compound	space group	system	functional	remark	result
Mo₉W₂	C2/m, monoclinic	(100)-oriented surface, 9.6 Å thick film	DFT (PBEsol)	-	E_vac − E_F 4.45 eV
NpBr₃	P6₃/m, hexagonal	(0001)-oriented surface, 6.5 Å thick film	DFT (PBEsol)	-	magnetization M 1.00 μB/atom
NbSe₂Br₂	C2/m, monoclinic	two-dimensional (2D) nanosheet, 1-layer-thick film	rVV10	doubtful	orientationally averaged effective hole mass (harmonic average) 3.184 m0
TaHf₃Se₈	-	neutral Vac_Se (site 4 of 4) in a sheet, 36 atoms per supercell	DFT (r2SCAN)	-	DOS within ~0.4 eV of E_F 0.264 states/eV per atom
Sc₆Mg₂N	Fm3̄m, cubic	(111)-oriented surface, 15.7 Å thick film	DFT (r2SCAN)	-	mean NN distance 2.430 Å; distance between the top and bottom atomic planes of the slab 13.17 Å; closest atom–atom distance 2.177 Å
ordered Sn₀.₄₃₇₅Ge₀.₃₁₂₅Si₀.₂₅	P1, triclinic	-	hybrid DFT (HSE06)	-	calculated occupied-unoccupied gap 0.000 eV
ordered Mg₀.₅Zn₀.₅Hf₂	P4/mmm, tetragonal	(101)-oriented surface, 12.2 Å thick film	DFT (r2SCAN)	-	E_surf 1.93 J m⁻²
AlAu₂Pd₂	I4/mmm, tetragonal	-	DFT-LDA	-	DOS within ~0.2 eV of E_F 0.291 states/eV per atom